DFT results

gas-phase ion-pair formation e⁻ + CH2=CF → CF⁺ + CH2⁻ + e⁻, parent molecule: 1-fluorovinyl radical | PBE0-D3(BJ)//ωB97X-D3(BJ) (remark: not checked against measurements) | thermochemical threshold energy at 0 K 14.31 eV